Simulation summary

Task: estimate the r²SCAN+rVV10 result for the etch step *TiF2 + *O + HF(g) + H2O(g) → *TiF2-F + *O-H + H2O(g) (HF splitting its H-F bond over TiF2 and O, with H2O as the proton's relay) on fluorinated (110) facet of rutile-phase TiO₂ bearing 5.2 terminally bonded and 5.2 bridge-bonded fluorine atoms per nm² (site with four Ti–O bonds (1.86, 1.90, 1.90, 2.02 Å) and two Ti–F bonds (1.97, 1.97 Å) on one Ti in the starting structure, 1.15 nm² per cell) (remark: not checked against measurements; an adsorbed atom ends beneath the surface; other bonds change too; sensitive to the slab's thickness; the surface is metastable, as it has a lower form).
Answer: reaction energy from the separated reactants to the separated products, at the best site found -1.07 eV

Task: estimate the rev-vdW-DF2 result for the surface reaction RuH₂* + H* ⟶ RuH* + H₂* on the Al/Ru-terminated RuAl(110) slab (remark: this method puts whole depositions too far uphill).
Answer: reaction energy relative to isolated adsorbed species, without coadsorbate interactions 0.32 eV

Task: estimate the r²SCAN+rVV10 result for the ligand transfer F* + SnCl2 → Cl* + SnFCl, which hands Cl to a top Hf atom (originally bonded to 5 F and 3 O) on F-terminated m-HfO₂(1̄11) (18.3 F nm⁻²) (simulation cell with a 1.31 nm² cross-section parallel to the surface) (remark: not checked against measurements; the product has a lower form; the starting site has a lower form; the surface is metastable, as it has a lower form).
Answer: reaction energy ΔE = E(separated products) − E(separated reactants) 2.37 eV

Q: What does rev-vdW-DF2 give for the reaction Al(CH3CH(CH2)CH3)2(dmap)* → Al(CH3CH(CH2)CH3)(dmap)* + CH3CH(CH2)CH3* on Al-terminated NiAl(100) (dmap: 1-dimethylamino-2-propoxide) (remark: this method puts whole depositions too far uphill)?
A: The reaction energy relative to isolated adsorbed species, without coadsorbate interactions is -0.62 eV.

Q: What does HSE06-D3(BJ)//r²SCAN+rVV10 with a ωB97M-V cluster correction give for the etch step (*Ge)GeCl3 → *GeCl + GeCl2(g) (GeCl2 leaving) on H-covered Ge(111) with one adatom bound to each topmost Ge (computational cell spanning 1.25 nm² in the surface plane) (remark: r2SCAN+rVV10 missed its lab check on desorption)?
A: The reaction energy to separated products is 1.06 eV and the E_des of the gaseous product is 0.52 eV.

Task: estimate the optB88-vdW//rev-vdW-DF2 result for *AlI₃ + *NiCl₂ → *AlClI₃ + *NiCl on Al-terminated Ni₂Al₃(101̄1) (remark: this method puts whole depositions too far uphill; an adsorbate has partly split).
Answer: reaction energy relative to isolated adsorbed species, without coadsorbate interactions 0.28 eV

Q: What does r²SCAN+rVV10//rev-vdW-DF2 give for the reaction Ru(EtCp)2* + O* → Ru(EtCp)* + cyclo[C(CH2CH3)CHCH(O)CHCH]* on Ru(10-11) (remark: this method puts whole depositions too far uphill)?
A: The reaction energy relative to isolated adsorbed species, without coadsorbate interactions is -1.88 eV.

Q: What does HSE06-D3(BJ)//r²SCAN+rVV10 give for the reaction H(g) + CH3* → CH4(g) (abstraction by a radical) at a surface Si atom on 3C-SiC(001) (2×1), H-covered apart from the site (co-adsorbed H on an adjacent Si, slab supercell with 1.52 nm² surface area per side) (remark: not checked against measurements)?
A: The net reaction energy including product desorption, from separated reactants to separated products is -1.07 eV, the energy of reaction from isolated reactants to adsorbed products, before any product desorbs is -1.20 eV and the energy required to desorb the gaseous product is 0.13 eV.

Task: estimate the rev-vdW-DF2 result for the reaction ZrHCl3* → ZrCl3* + H* on Al-terminated D023-ZrAl3(110) (remark: this method puts whole depositions too far uphill).
Answer: reaction energy relative to isolated adsorbed species, without coadsorbate interactions 0.53 eV

Task: estimate the rev-vdW-DF2 on r²SCAN+rVV10 geometries result for the reaction Si-O + NH3 → Si-NH2 + H-O of one molecule with one Si-O bond in glassy SiO₂ of low density (one representative site, d(Si–O) = 1.61 Å, ∠Si–O–Si = 146°, attacked Si bound to 4 O, leaving O to 2 Si) (remark: the same calculation in r2SCAN+rVV10 missed its lab check on reaction energies; the glass is a bond-switching model).
Answer: energy of the product minus that of the free molecule plus the empty glass 0.87 eV

Task: estimate the r²SCAN+rVV10 result for the reaction Sr-O + H2 → Sr-H + H-O of one molecule with one Sr-O bond in vitreous SrTiO₃ (at a 2.47 Å bond chosen for low product energy, attacked Sr: 8 O, leaving O: 1 Ti + 2 Sr at 102° and 117° to the bond) (remark: this method missed its lab check on reaction energies; a learned potential made the glass; other bonds change too; the search is unsure in glasses with a metal; reducing the cations instead may be far more favourable; the attacked bond doesn't fully break).
Answer: energy of the product minus that of the free molecule plus the empty glass 0.08 eV

Task: estimate the RPBE//rev-vdW-DF2 result for the AlH₃* + CuI* → AlH₃I* + Cu* step on the (001) facet of the η2 phase of CuAl with Al/Cu termination, Miller indices referred to axes b < c < a (remark: this method puts whole depositions too far uphill).
Answer: reaction energy relative to isolated adsorbed species, without coadsorbate interactions 0.21 eV

Q: What does r²SCAN+rVV10//rev-vdW-DF2 give for the transfer of one iodine atom from CH₃CH₂I* to the surface, leaving C₂H₅*, on Ir(111) initially covered with 1.9 EtCp groups/nm² (1.61 nm² of surface per periodic cell) (remark: not checked against measurements)?
A: The reaction energy relative to isolated adsorbed species, without coadsorbate interactions is -1.45 eV.

Task: estimate the ωB97M-V//r²SCAN+rVV10 result for the reaction C2H5* + H* → C2H6(g) (recombinative desorption) at two bonded surface atoms (In-C2H5 and P-H) on otherwise clean InP(111)A (2×2) (cell cross-section 1.80 nm² parallel to the surface) (remark: not checked against measurements).
Answer: reaction energy to the separated products -0.24 eV, pre-desorption reaction energy (to adsorbed products) -0.52 eV and energy required to desorb the gaseous product 0.28 eV

Q: What does r²SCAN+rVV10//rev-vdW-DF2 give for Mo(CO)₅(ads) → Mo(CO)₄(ads) + CO(ads) on Mo₅Si₃(110) with Si termination (remark: this method puts whole depositions too far uphill; a ligand is bound by another atom than usual)?
A: The reaction energy relative to isolated adsorbed species, without coadsorbate interactions is -0.90 eV.

Task: estimate the r²SCAN+rVV10//rev-vdW-DF2 result for the reaction Co(acac)2* → Co(CH3C(O)CHC(CH2)O)(acac)* + H* on Al/Co-terminated CoAl(110) (acac: acetylacetonate) (remark: this method puts whole depositions too far uphill; the energy of spin polarization is rev-vdW-DF2's; the program warned about an electronic state; may be bound too weakly, as this method favours another spin; the slab's lower magnetic state isn't used).
Answer: reaction energy relative to isolated adsorbed species, without coadsorbate interactions -0.16 eV

Task: estimate the HSE06-D3(BJ)//r²SCAN+rVV10 result for the ligand transfer F* + SiHCl(CH3)2 → Cl* + SiHF(CH3)2, which hands Cl to a top Mg atom (originally bonded to 5 F) on MgF2(110) (1.58 nm² cell) (remark: not checked against measurements; the ligand ends on another atom).
Answer: ΔEr from the lowest-energy bound state found to the separated products 1.28 eV

Task: estimate the r²SCAN+rVV10 result for the reaction Ge-Ge + H2O → Ge-OH + H-Ge of one molecule with one Ge-Ge bond in vitreous GeSe (bond length 2.59 Å, site chosen for a low transition state and low product, attacked atom Ge (2 Se, 1 Ge), leaving atom Ge (3 Se, 1 Ge, at 107°, 116° and 122° to the bond)) (remark: this method missed its lab check on reaction energies; a learned potential made the glass).
Answer: energy of the product minus that of the free molecule plus the empty glass 0.12 eV

Task: estimate the r²SCAN+rVV10//rev-vdW-DF2 result for the Si₃H₈* → SiH₃SiH₂* + SiH₃* step on Si-terminated tetragonal-phase WSi₂(112) at an O pre-coverage of 12.9 nm⁻² (1.24 nm² of surface per periodic cell) (remark: not checked against measurements; the surface itself rearranges; it may split as it lands; may include a further rebuilding of the surface).
Answer: reaction energy relative to isolated adsorbed species, without coadsorbate interactions 0.17 eV

Task: estimate the optB88-vdW//rev-vdW-DF2 result for the reaction Ta(NH3)(Cp)* → Ta(NH2)(Cp)* + H* on N-terminated ε-TaN(10-11) (remark: this method puts whole depositions too far uphill).
Answer: reaction energy relative to isolated adsorbed species, without coadsorbate interactions -1.54 eV

Task: estimate the RPBE//rev-vdW-DF2 result for the dissociation of adsorbed SiF₂ into adsorbed SiF and F on Si/Ti-terminated C54 TiSi₂(131) (a < b < c setting) (remark: not checked against measurements).
Answer: reaction energy relative to isolated adsorbed species, without coadsorbate interactions -0.43 eV

Q: What does r²SCAN on r²SCAN+rVV10 geometries give for the reaction Si-C + HCl → Si-Cl + H-C of one molecule with one Si-C bond in amorphous Si-O-C network in which 9% of the atoms are C and none are H (model stoichiometry Si₄₂C₁₀O₆₄) (reaction at Si having 3 Si–O and 1 Si–C bonds, cleaving a representative 1.89 Å bond to C that is 4-fold coordinated by Si at 107°, 114° and 117° to the cleaved bond) (remark: the same calculation in r2SCAN+rVV10 missed its lab check on reaction energies; the glass is a bond-switching model)?
A: The energy of the product minus that of the free molecule plus the empty glass is 2.12 eV.

Task: estimate the RPBE//r²SCAN+rVV10 result for the etch step F2(g) → 2 F (each on 2 Zn) (F2 breaking its F-F bond) on clean w-ZnO(101̄0) (computational cell spanning 1.34 nm² in the surface plane) (remark: not checked against measurements).
Answer: relative energy of the product (separated reactants = 0) -3.57 eV

Task: estimate the r²SCAN+rVV10//rev-vdW-DF2 result for the reaction Hf(CH2)(CH3)Cp2* → Hf(CH3)Cp2* + CH2* on Hf/N-terminated HfN(100) (remark: this method puts whole depositions too far uphill).
Answer: reaction energy relative to isolated adsorbed species, without coadsorbate interactions 0.13 eV